Computed values

| Compound | Symmetry | System | Functional | Remark | Result | experiment |
|---|---|---|---|---|---|---|
| Ti6Mn4CoPd | I4/mmm | - | PET-OMat-S (machine-learned potential) | - | average volume per atom 13.6 Å³/atom | - |
| Cu₂Al₃ | P3̄m1 | [112̄0] axis strained uniaxially by +2% | PET-MAD-S 1.6 (machine-learned potential) | - | average volume per atom 14.7 Å³/atom | - |
| Ta₂O₅ | Pmmn | [010] axis strained uniaxially by -1.5% | LDA | - | calculated band-gap energy 2.21 eV | Ta2O5 (phase not stated): band gap 4.0 eV (n-type) |
| 8H-SiC | P63mc | -1.5% uniaxial strain along [1-100] | PBEsol | - | lowest zone-centre optic mode frequency (negative when imaginary) 108.1 cm^-1; orientationally averaged electronic relative permittivity εr,∞ 7.142; long-wavelength refractive index n∞ averaged over polarisation directions 2.672 | unstrained SiC (3C, F-43m): electronic permittivity 6.38 (298 K); unstrained SiC (phase not stated): refractive index 2.57 (at 2000 nm, 298 K) |
| AgScGeS₄ | I4̄ | - | LDA | doubtful: it relaxed to a cell whose proportions differ from the given one's by over 8% | average volume per atom 22.6 Å³/atom | - |
| MnNi₂Ga | Fm3̄m | - | HSE12s | - | magnetic moment per atom 1.51 μB per atom | saturation moment per atom 1.04 μB (L21, spontaneous magnetisation at 4.2 or 5 K) |
| InCdAs₂ | P2/m | - | r2SCAN | - | density of states within about 0.2 eV of the Fermi energy 0.389 states/eV per atom; avg. Fermi velocity vF 7.404 10⁵ m/s; Drude ħω_p (rms average over x, y and z) 5.906 eV; ρ0λ averaged over transport directions 14.16 10⁻¹⁶ Ω m² | - |
| KHfF₅ | Immm | - | SG4 | doubtful | electron effective mass m* 2.51 m_e | - |
| WTaRuNi | Pmmm | on the lattice of WMoRuNi | r2SCAN | - | density of states within about 0.2 eV of the Fermi energy 0.654 states/eV per atom; avg. Fermi velocity vF 5.360 10⁵ m/s; largest atomic spin magnetic moment 0.000 μ_B; Drude ħω_p (rms average over x, y and z) 6.933 eV; ρ0λ averaged over transport directions 6.664 10⁻¹⁶ Ω m² | - |
| Mg2Sc2MoWO8 | C2/m | +1.5% uniaxial strain along [010] | PBEsol | not the ground state | magnetic moment per atom 0.00 μB per atom | - |
| Ti₃ZnAl₂ | Cmmm | - | PBEsol | - | formation energy from the elements -0.35 eV per atom | - |
| KAgSe | P6₃/mmc | - | PBEsol | doubtful: the gap is so narrow that the bands may be crossed or inverted | calculated smallest valence-to-conduction band gap at the same k-point 0.048 eV | - |
| Cu₂WBr₆ | R3̄ | - | PBEsol | doubtful: it includes the strain energy of another functional's geometry | formation energy from the elements -0.41 eV per atom | - |
| Mg₂HgO₃ | P4/nmm | - | WC | - | density of states within about 0.4 eV of the Fermi energy 0.070 states/eV per atom | - |
| Ti₂GaB₃ | Imm2 | - | r2SCAN | - | mean interatomic distance between gallium and its 3 nearest neighbouring atoms 2.029 Å | - |
| In₄AlSb₅ | R3m | - | r2SCAN | doubtful: two programs disagree under PBEsol | c-axis lattice thermal conductivity at 300 K 8.834 W m⁻¹ K⁻¹ | - |